Calculated properties

Fe2Co2Cu5Au3 (space group Cm), -0.5% biaxial strain in the (001) plane
functional: HSE06 hybrid DFT
total magnetic moment per atom: 0.87 μB/atom

MgSn$_3$O$_4$ (space group #99), at 2 GPa
functional: rev-vdW-DF2
V/N: 16.6 A^3/atom

CrRhPtPd (space group #99), +3% biaxial strain in the (100) plane, other dimensions held
functional: HSE06 hybrid DFT
N(E) within ~0.4 eV of E$_F$: 0.563 states/eV per atom
highest spin moment of any atom: 3.344 μB

CaAgSb (space group Pnma)
functional: ωB97X
theoretical E$_g$: 4.28 eV